DFT results

crystal  case  theory  remark  result
glassy InGaZnO₄  O atom (bonded to 2 In and 1 Ga; 3.75 Å from the defect) at an O vacancy holding one H (charge -1; as H on metal; the missing O was bonded to 3 In; nearest metals In at 1.7 Å, In at 1.8 Å, In at 2.2 Å, Zn at 3.1 Å and In at 3.2 Å)  LAK on r2SCAN geometries  such values missed their lab check; a learned potential made the glass; it may ionize in a larger cell; metals trap two of the electrons, and in HSE06 such forms are almost never as stable as charge +1  C_Q (e²qQ/h) of ¹⁷O 5.51 MHz
amorphous 3:2:1 indium-gallium-zinc oxide  O atom (bonded to 2 In and 1 Ga; 3.22 Å from the defect) at interstitial H (charge +1; as a hydroxyl; nearest metals Ga at 2.4 Å, Ga at 2.6 Å, Ga at 2.6 Å, In at 2.6 Å and In at 2.9 Å)  r²SCAN  such values missed their lab check; a learned potential made the glass  C_Q (e²qQ/h) of ¹⁷O 4.89 MHz; η (EFG) 0.37
gallium zinc oxide (amorphous, 2 Ga per 1 Zn)  O atom (of a hydroxyl; neighbours Ga at 1.89 Å (which has 5 O), Zn at 1.95 Å (4 O); H at 0.968 Å; 0.97 Å from the defect) at interstitial H (charge +1; as a hydroxyl; nearest metals Zn at 2.4 Å, Ga at 2.4 Å, Ga at 2.6 Å, Zn at 2.6 Å and Ga at 2.8 Å)  LAK on r2SCAN geometries  such values missed their lab check; a learned potential made the glass; includes a lasting rearrangement of the glass  C_Q (e²qQ/h) of ¹⁷O 7.03 MHz; η (EFG) 0.80
gallium zinc oxide (amorphous, 1 Ga per 1 Zn)  O atom (bonded to 2 Ga and 1 Zn at 1.80 to 1.96 Å), defect-free, quenched sample 5  r²SCAN  such values missed their lab check; a learned potential made the glass  C_Q (e²qQ/h) of ¹⁷O 4.92 MHz; η (EFG) 0.62
amorphous Ga-Zn oxide (Ga:Zn = 1:5)  O atom (bonded to 1 Ga and 3 Zn; 2.94 Å from the defect) at an O vacancy holding two H (charge +2; as one H on metal and a hydroxyl; the missing O was bonded to 4 Zn; nearest metals Zn at 1.9 Å, Zn at 2.0 Å, Zn at 2.4 Å, Zn at 2.7 Å and Zn at 3.5 Å)  r²SCAN  such values missed their lab check; a learned potential made the glass  C_Q (e²qQ/h) of ¹⁷O -2.39 MHz; η (EFG) 0.51
indium zinc oxide (amorphous, 5 In per 1 Zn)  O atom (bonded to 3 In; 3.84 Å from the defect) at an O vacancy holding two H (charge 0; as two H on metals; the missing O was bonded to 2 In and 1 Zn; nearest metals Zn at 1.9 Å, In at 2.2 Å, In at 2.4 Å, Zn at 3.2 Å and In at 3.4 Å)  LAK on r2SCAN geometries  such values missed their lab check; a learned potential made the glass; the structure isn't a minimum in HSE06  C_Q (e²qQ/h) of ¹⁷O 5.10 MHz
amorphous 2:3:1 indium-gallium-zinc oxide  O atom (bonded to 1 Ga and 2 Zn at 1.77 to 1.88 Å), defect-free, quenched sample 7  r²SCAN  such values missed their lab check; a learned potential made the glass  C_Q (e²qQ/h) of ¹⁷O 4.21 MHz; η (EFG) 0.70
indium gallium oxide (amorphous, 2 In per 1 Ga)  O atom (of a hydroxyl; neighbours In at 2.16 Å (which has 6 O), In at 2.27 Å (6 O), In at 2.32 Å (6 O); H at 0.991 Å; 0.99 Å from the defect) at interstitial H (charge -1; as a hydroxyl; nearest metals In at 2.5 Å, In at 2.7 Å, In at 2.7 Å, In at 2.7 Å and In at 2.8 Å)  HSE06 on r2SCAN geometries  such values missed their lab check; a learned potential made the glass; metals trap two of the electrons, and in HSE06 such forms are almost never as stable as charge +1; includes a lasting rearrangement of the glass  C_Q (e²qQ/h) of ¹⁷O -4.31 MHz; η (EFG) 0.64